Simulation summary

Calculations on MoF₄ (Im3̄m, No. 229) with r²SCAN+U yield a mass per unit volume of 5.22 g/cm3.
Calculations on alpha-CdP₂ with r²SCAN+rVV10 yield a mass per unit volume of 4.18 g/cm3, a decomposition energy ΔE_d (compound minus competing phases) of -28 meV/atom and a cohesive energy per atom of 2.98 eV/atom. In the lab, CdP2 (Pna21) shows a density of 4.19 g/cm³ (α, single crystal, directly measured density).
With PBE, we obtain for Gd2MnO6 (I-42m) a mass per unit volume of 6.02 g/cm3, a decomposition energy ΔE_d (compound minus competing phases) of 35 meV/atom, a cohesive energy per atom of 5.86 eV/atom and an electronic DOS g(E_F) of 0.54 per eV per atom.
With r2SCAN, we obtain for K2NiP2 (Cmcm) a mass per unit volume of 2.71 g/cm3, a decomposition energy ΔE_d (compound minus competing phases) of -35 meV/atom and a cohesive energy per atom of 3.21 eV/atom.
With r2SCAN, we obtain for Y₂Co₃Al (P6₃/mmc, No. 194) a mass per unit volume of 6.30 g/cm3, a decomposition energy ΔE_d (compound minus competing phases) of 37 meV/atom, a cohesive energy per atom of 4.56 eV/atom and an electronic DOS g(E_F) of 0.59 per eV per atom.
Calculations on TlAlAs₂O₆ (P2₁, No. 4) with r²SCAN+rVV10 yield a mass per unit volume of 4.30 g/cm3, a decomposition energy ΔE_d (compound minus competing phases) of 90 meV/atom and a cohesive energy per atom of 4.66 eV/atom.
Calculations on TlCl (Cmcm, No. 63) with r²SCAN+rVV10 yield a mass per unit volume of 6.78 g/cm3, a decomposition energy ΔE_d (compound minus competing phases) of 14 meV/atom and a cohesive energy per atom of 3.03 eV/atom. Experiment gives TlCl (CsCl type (B2), Pm-3m) a density of 7 g/cm³. Experiment gives TlCl (Pm-3m) a cohesive energy of 508 kJ/mol (heats of formation).
Calculations on SrCdHf₂O₆ (R3, No. 146) with r²SCAN+rVV10 yield a mass per unit volume of 7.88 g/cm3, a decomposition energy ΔE_d (compound minus competing phases) of 65 meV/atom and a cohesive energy per atom of 6.60 eV/atom.